[r2SCAN+rVV10] orthorhombic VCsOF3 (No. 55): largest site-resolved magnetic moment = 0.71 Bohr magnetons, saturation magnetization = 0.00 T, E(lowest non-FM order) − E(FM) = -10 meV per magnetic atom